Q: What does DFT-r2SCAN give for CeSc2S4 [Cmcm]?
A: The formation energy is -2.3 eV per atom.

Task: estimate the DFT-r2SCAN result for CsZnAuSe2 [Cmme].
Answer: formation energy -0.9 eV per atom